Computed values

Within transition-state theory on HSE06-D3(BJ)//r²SCAN+rVV10, the reaction [C4H12NSi]* + Ru(cymene)(chd) → [C4H12NSi]Ru(cymene)* + chd (Ru(cymene)(chd) = (1,3-cyclohexadiene)(p-cymene)ruthenium) at a full inhibitor layer of bis(dimethylamino)dimethylsilane (bound by SiMe2(NMe2)2 + H* → SiC4H12N* + C2H7N; 0.7 per nm²) on methyl-terminated amorphous SiO2 with residual OH (2.8 Si-CH3 and 1.4 OH per nm²), a model of SiOCH (1.45 nm² cell, gas at 10 Pa) (remark: not checked against measurements; from a constrained structure, not a true saddle; one patch of a glass that a learned potential made; the products lie above the transition state; the slab may have a lower form; the top may be a constrained point on the way into the layer; with estimated vibrations) is found to have a log10 of the first-order rate constant for reaction of the adsorbed species, in s⁻¹, at 250 °C of -12.6. The reaction Hf(NMe2)4 → Hf(NMe2)3* + NMe2* (Hf(NMe2)4 = tetrakis(dimethylamido)hafnium) at a full inhibitor layer of butylphosphonic acid (bound by BuPO3H2 + OH* → PC4H10O3* + H2O; 5.6 per nm²), less one molecule per cell, on native copper oxide modeled as Cu2O(100) with 5.6 bridging OH nm⁻² (1.43 nm² cell, gas at 10 Pa) was studied in transition-state theory on HSE06-D3(BJ)//r²SCAN+rVV10 (remark: not checked against measurements; from a constrained structure, not a true saddle; the reference layer relaxed to a lower form; with estimated vibrations), where its log10 of the first-order rate constant for reaction of the adsorbed species, in s⁻¹, at 250 °C equals -67.5. The reaction N-H* + Hf(NMe2)4 → N-Hf(NMe2)3* + HNMe2 (Hf(NMe2)4 = tetrakis(dimethylamido)hafnium) at a full inhibitor layer of butanoic acid (bound by nPrCOOH + NH2* → C4H7O2* + NH3; 4.3 per nm²) on amorphous Si3N4 with 4.3×10¹⁴ cm⁻² NH2 and 4.3×10¹⁴ cm⁻² NH (1.16 nm² cell, gas at 10 Pa) was studied in transition-state theory on HSE06-D3(BJ)//r²SCAN+rVV10 (remark: not checked against measurements; from a constrained structure, not a true saddle; its edge-sharing tetrahedra may be unusually reactive; one patch of a glass that a learned potential made; the slab has a lower form; with estimated vibrations), where its log10 of the first-order rate constant for reaction of the adsorbed species, in s⁻¹, at 250 °C equals -41.0. Within transition-state theory on ωB97M-V//r²SCAN+rVV10, the reaction O-[C4H12NSi]* + Mo(NtBu)2(NMe2)2 → O-Mo(NtBu)2(NMe2)* + [C4H12NSi]NMe2 (Mo(NtBu)2(NMe2)2 = bis(tert-butylimido)bis(dimethylamido)molybdenum) at a full inhibitor layer of bis(dimethylamino)dimethylsilane (bound by SiMe2(NMe2)2 + H* → SiC4H12N* + C2H7N; 1.8 per nm²), less one molecule per cell, on amorphous Al2O3 with 7.2 OH per nm² (1.11 nm² cell, gas at 10 Pa) (remark: not checked against measurements; an unconfirmed saddle; crowded by its periodic images; one patch of a glass that a learned potential made; other bonds change too; the slab has a lower form; with estimated vibrations) is found to have a log10 of the first-order rate constant for reaction of the adsorbed species, in s⁻¹, at 250 °C of -5.8.